DFT results

We ran PET-MAD-S 1.6 (machine-learned potential) on GeBiSbTe4 (No. 160) (remark: doubtful: it includes the strain energy of another functional's geometry) and found that its ΔE_f is -0.16 eV per atom.
When ScInN2 (R-3m) is calculated with MACE-MPA-0+D3(BJ) (machine-learned potential), the ΔE_f is -0.97 eV per atom.
When tetradymite-type Sb2SeTe2 is calculated with DFT-LDA, the ΔE_f is -0.18 eV per atom.
When AgMnTiO4 (silver manganese titanium oxide) (No. 62) is calculated with PBE+U, the ΔE_f is -2.21 eV per atom.
We ran DFT (PBE) on InGaAs2 (Aem2) (remark: doubtful: it includes the strain energy of another functional's geometry) and found that its ΔE_f is -0.28 eV per atom.
When rock-salt ZrS is calculated with r2SCAN meta-GGA (remark: doubtful: it includes the strain energy of another functional's geometry), the ΔE_f is -1.57 eV per atom.
When Sn3Ge3As8 (No. 166) is calculated with MACE-MPA-0 (machine-learned potential), the ΔE_f is 0.14 eV per atom.
When Hf2ZrC3 (I4/mmm) is calculated with r2SCAN meta-GGA, the ΔE_f is -1.11 eV per atom.
When TaSSe (No. 160) is calculated with rVV10, the ΔE_f is -0.94 eV per atom.
We ran MACE-MPA-0 (machine-learned potential) on TiNi2Al3 intermetallic (No. 164) and found that its ΔE_f is -0.33 eV per atom.
When L10 PtNi (No. 123) (ferromagnetic) is calculated with DFT (PBE), the ΔE_f is -0.09 eV per atom. Experiment gives Pt0.5Ni0.5 (alloy, Fm-3m) a formation enthalpy of -9.264 kJ/mol, or -0.09601 eV/atom (298 K, solid solution, from solid Pt and Ni).
We ran PBE+rVV10L on Hf2S3Te (No. 156) (remark: doubtful: it includes the strain energy of another functional's geometry) and found that its ΔE_f is -1.23 eV per atom.
When MnCo3PbGe3 (R3) is calculated with DFT (PBEsol), the ΔE_f is 0.01 eV per atom.
When CuFeP (P-62m) is calculated with DFT (PBE), the ΔE_f is -0.07 eV per atom.
When GaB3SbAs3 (No. 46) is calculated with r2SCAN meta-GGA (remark: doubtful: it includes the strain energy of another functional's geometry), the ΔE_f is 0.13 eV per atom.
When ZnAl2O4 spinel (No. 227) is calculated with MACE-MPA-0 (machine-learned potential), the ΔE_f is -2.78 eV per atom. Experiment gives it a formation enthalpy of -2071 kJ/mol (298 K).